Simulation summary

WSTe, isolated sheet by HISS → calculated maximum bandgap in the neighbourhood of the Fermi energy 1.893 eV, calculated energy of the lowest unoccupied state relative to the highest occupied state 1.893 eV